barium telluride (space group P63/mmc) | r2SCAN+SOC | valence spin splitting: 0.00 meV | valence spin splitting coefficient α: 0.00 eV Å | conduction spin splitting: 0.00 meV | conduction spin splitting coefficient α: 0.00 eV Å
CoTaSi (space group P21/m) | r²SCAN | volume: 13.1 Å³/atom